{"formula": "orthorhombic Ca4Cu3Zn", "sg": "Pmm2, orthorhombic", "xc": "OFR2", "remark": "doubtful: it includes the strain energy of another functional's geometry", "formation energy [eV per atom]": -0.13}
{"formula": "orthorhombic La2RhPdB2N2", "sg": "C222, orthorhombic", "xc": "HSE", "remark": "doubtful: it includes the strain energy of another functional's geometry", "formation energy [eV per atom]": -1.17}
{"formula": "hexagonal AuBiO2", "sg": "P6_3/mmc, hexagonal", "xc": "MACE-MPA-0 (machine-learned potential)", "formation energy [eV per atom]": -0.83}
{"formula": "Sn2PtSe5S", "sg": "Cm", "xc": "MS-PBEl", "remark": "doubtful: it includes the strain energy of another functional's geometry", "formation energy [eV per atom]": -0.33}
{"formula": "rhombohedral ordered Ge1.5Si1.5C4", "sg": "R3m, rhombohedral", "xc": "MACE-MPA-0 (machine-learned potential)", "formation energy [eV per atom]": 0.35}
{"formula": "tetragonal MgCd2Zn2O5", "sg": "I-4m2, tetragonal", "xc": "vdW-DF2", "remark": "doubtful: it includes the strain energy of another functional's geometry", "formation energy [eV per atom]": -1.75}
{"formula": "GeSbGaTe4", "case": "atomically thin sheet", "xc": "r²SCAN", "formation energy [eV per atom]": -0.10}
{"formula": "tetragonal Cs3RuO4", "sg": "I4/mmm, tetragonal", "xc": "r²SCAN", "remark": "doubtful", "formation energy [eV per atom]": -1.38}